Calculated properties

| compound | theory | first-electron trap depth [eV] |
|---|---|---|
| Ti–V_O–Sr complex (threefold O site) in HfO2 at Δμ(O) = −4.5 eV | r²SCAN (Freysoldt) | 1.47 |